Simulation summary

HSE06 predicts that Te substituting for Cl (TeCl) in Cs2HfF4Cl2 (C2/m, monoclinic) (1/8 substitution) has a lattice constant a of 14.16 Å, a lattice constant b of 6.381 Å, a lattice constant c of 5.640 Å, a mean distance from the doped site to its nearest neighbour of 2.984 Å and a change in volume per atom of 6.137 %.
r2SCAN predicts that Cs substituting for Rb (CsRb) in cubic Rb2PdI6 (1/8 substitution) has a lattice constant a of 11.36 Å, a mean distance from the doped site to its 12 nearest neighbours of 4.054 Å and a change in volume per atom of 0.611 %.
r2SCAN gives LaZn3Ge (Fmm2, orthorhombic) a lattice constant a of 5.979 Å, a lattice constant b of 5.988 Å, a lattice constant c of 10.77 Å, a density of 7.026 g/cm³, a mean distance to the nearest neighbour of 2.645 Å and a mean distance from Ge to its 5 nearest neighbours of 2.589 Å.
r2SCAN predicts that RhPt2Cu5 (I4/mmm, tetragonal) has a lattice constant a of 5.381 Å and a lattice constant c of 7.098 Å.